MACE-MPA-0 (machine-learned potential) predicts that the iridium platinum palladium silicide IrPt$_2$PdSi$_4$ in Pm has a formation energy from the elements of -0.68 eV per atom.
PBEsol gives ordered Sn$_{0.125}$Si$_{0.875}$ in Pm (remark: doubtful: it includes the strain energy of another functional's geometry) a formation energy from the elements of 0.06 eV per atom.
PET-OMat-S (machine-learned potential) gives half-Heusler TiCoAs in F-43m a formation energy from the elements of -0.84 eV per atom.
SevenNet-0 (machine-learned potential) gives IrPdNi2Si4 in Pm (remark: doubtful: it relaxed to a cell whose proportions differ from the given one's by over 8%) a formation energy from the elements of -0.57 eV per atom.
SCAN predicts that Sr2ZrPbO6 in P4mm (remark: doubtful: it includes the strain energy of another functional's geometry) has a formation energy from the elements of -2.74 eV per atom.
PET-OMat-S (machine-learned potential) predicts that ZrTa$_2$ intermetallic in Fd-3m has a formation energy from the elements of 0.07 eV per atom.
MACE-MPA-0 (machine-learned potential) predicts that the palladium yttrium aluminum iodide Pd$_3$Y$_2$AlI$_2$ in I-4m2 (remark: doubtful: it includes the strain energy of another functional's geometry) has a formation energy from the elements of -0.90 eV per atom.
PBEsol gives the tin bismuth indium telluride SnBiInTe$_4$ in R3m (remark: doubtful: it includes the strain energy of another functional's geometry) a formation energy from the elements of -0.33 eV per atom.
PET-OMat-S (machine-learned potential) gives MnZn$_3$ intermetallic in P4/mmm (remark: doubtful) a formation energy from the elements of -0.06 eV per atom.
vdW-DF-C09 predicts that CoCu intermetallic in R-3m (remark: doubtful: it includes the strain energy of another functional's geometry) has a formation energy from the elements of 0.15 eV per atom.
r2SCAN predicts that ZrSiN2O in Cc has a formation energy from the elements of -1.99 eV per atom.
PBE gives WCS in C2/m a formation energy from the elements of 0.28 eV per atom.
revPBE predicts that Ru$_2$AuGa intermetallic in P4/mmm has a formation energy from the elements of 0.15 eV per atom.
PBE predicts that the cesium rubidium lead bromide CsRbPb$_2$Br$_6$ in P4/mmm has a formation energy from the elements of -1.37 eV per atom.
PBE predicts that the lead zirconium titanium oxide Pb$_2$ZrTiO$_6$ in I4/m has a formation energy from the elements of -2.38 eV per atom.
PBE+D3(BJ) gives MoVS$_2$Te$_2$ in P-6m2 a formation energy from the elements of -0.59 eV per atom.
PBE predicts that the potassium zinc arsenide KZnAs in P6$_3$mc (remark: doubtful: it includes the strain energy of another functional's geometry) has a formation energy from the elements of -0.41 eV per atom.
PBEsol predicts that a free-standing 2D crystal of SnPtS$_2$Se$_2$ has a formation energy from the elements of -0.41 eV per atom.
PBEsol gives the indium gallium aluminum phosphide InGa$_2$Al$_3$P$_6$ in Cm a formation energy from the elements of -0.44 eV per atom.
PBE+D3(BJ) predicts that TaNbSe$_2$Te$_2$ in P-6m2 has a formation energy from the elements of -0.58 eV per atom.
MACE-MPA-0 (machine-learned potential) predicts that MnFe$_2$Co intermetallic in Immm has a formation energy from the elements of 0.02 eV per atom.
PBE predicts that SrNi$_2$Bi$_2$ intermetallic in P2$_1$/m has a formation energy from the elements of -0.29 eV per atom.
SevenNet-0+D3(BJ) (machine-learned potential) gives LaScBi₂O₆ (lanthanum scandium bismuth oxide) in R3, No. 146 a formation energy from the elements of -2.43 eV per atom.
PBEsol predicts that the tin lead sulfide SnPb$_3$S$_4$ in Cmmm has a formation energy from the elements of -0.52 eV per atom.
optB88-vdW gives ordered Ga$_{0.5}$In$_{0.5}$N in P3m1 a formation energy from the elements of -0.21 eV per atom.
PBEsol predicts that ordered Hf$_{0.5}$Ti$_{0.5}$Te$_2$ in P-4m2 (remark: doubtful: it includes the strain energy of another functional's geometry) has a formation energy from the elements of -0.38 eV per atom.
TPSS predicts that the lead cadmium telluride PbCdTe$_2$ in P3m1 (remark: doubtful: it includes the strain energy of another functional's geometry) has a formation energy from the elements of -0.27 eV per atom.
PET-MAD-S 1.6 (machine-learned potential) predicts that SbNbCl$_8$ in Cmmm (remark: doubtful: it includes the strain energy of another functional's geometry) has a formation energy from the elements of -1.13 eV per atom.
PET-OMat-S (machine-learned potential) gives TaReS$_2$Te$_2$ in P-6m2 (remark: doubtful: it includes the strain energy of another functional's geometry) a formation energy from the elements of -0.19 eV per atom.
PET-OMat-S (machine-learned potential) gives CeIr$_3$ intermetallic in R-3m a formation energy from the elements of -0.61 eV per atom.
AM05 predicts that the bismuth titanium indium oxide Bi$_2$TiInO$_6$ in Amm2 has a formation energy from the elements of -1.66 eV per atom.
PBE predicts that Pb2HfTiO6 in Amm2 has a formation energy from the elements of -2.45 eV per atom.